| crystal | case | functional | remark | Δμz of the cell on adsorption, with z along the outward normal and positive meaning positive end outward [e Å] | ΔZPE for adsorption [eV] | entropy change on adsorption (harmonic approximation, 250 °C, 1 bar) [J/(mol K)] |
|---|---|---|---|---|---|---|
| SiOCH model surface of methylated a-SiO2 (2.8 Si-CH3/nm², 1.4 OH/nm²) | benzaldehyde adsorbed, slab cell with a surface area of 1.45 nm² | r2SCAN+rVV10 | a lower, reacted state exists; one patch of a glass that a learned potential made; the slab may have a lower form | 0.23 | 0.05 | -181 |